{"compound": "TiCp2Cl2 adsorbed on α-cristobalite SiO2(101) with 4.9 single silanols per nm²", "system": "coverage 0.61 per nm², intact", "method": "HSE06-D3//r²SCAN+rVV10", "remark": "the same calculation in r2SCAN+rVV10 missed its lab check", "adsorption energy, negative when adsorption is favourable [eV]": -1.04}
{"compound": "adsorbed SiCl₄ on a bare β-Si₃N₄ (10-10) surface", "system": "coverage 0.76 per nm², intact", "method": "r²SCAN+rVV10", "remark": "not checked against measurements; at best metastable, as a reacted form is lower in r2SCAN+rVV10", "adsorption energy, negative when adsorption is favourable [eV]": -0.80}
{"compound": "PhSH adsorbed on hydroxylated α-Al2O3(0001), with 15.3 bridging OH per nm²", "system": "coverage 0.73 per nm², intact", "method": "r²SCAN+rVV10", "remark": "not checked against measurements", "adsorption energy, negative when adsorption is favourable [eV]": -0.77}
{"compound": "NO adsorbed on bare Si(100), with buckled dimers (p(2×2))", "system": "coverage 0.85 per nm², intact", "method": "HSE06-D3//r²SCAN+rVV10", "remark": "the same calculation in r2SCAN+rVV10 missed its lab check", "adsorption energy, negative when adsorption is favourable [eV]": -1.92}
{"compound": "aminated m-HfO₂(001) (3.8 bridging NH₂, 3.8 bridging OH per nm²) with adsorbed MoO₂Cl₂", "system": "coverage 0.95 per nm², intact", "method": "ωB97M-V//r²SCAN+rVV10", "remark": "not checked against measurements; the surface is metastable, as it has a lower form", "adsorption energy, negative when adsorption is favourable [eV]": -2.01}
{"compound": "BH₂Br adsorbed on the Mo(110) surface", "method": "r²SCAN+rVV10//rev-vdW-DF2", "remark": "the same calculation in rev-vdW-DF2 missed its lab check; some starts fell apart, so it may be short-lived", "surface binding energy of the adsorbate, E_b (negative if bound) [eV]": -3.19, "ΔE_f (vs. BH₃(g), HBr(g), H₂(g)) [eV]": -4.04}
{"compound": "EtSH adsorbed on bare anatase TiO2(101)", "system": "coverage 0.86 per nm², intact", "method": "rev-vdW-DF2//r²SCAN+rVV10", "remark": "not checked against measurements", "adsorption energy, negative when adsorption is favourable [eV]": -0.89}
{"compound": "atomic Cl adsorbed on Ru(0001) precovered with 6.9 Cl per nm²", "system": "1.02 nm² cell", "method": "r²SCAN+rVV10//rev-vdW-DF2", "remark": "the same calculation in rev-vdW-DF2 missed its lab check on clean surfaces", "surface binding energy of the adsorbate, E_b (negative if bound) [eV]": -2.99, "coverage-induced change in adsorption energy from the clean surface (positive if weaker) [eV]": 1.21}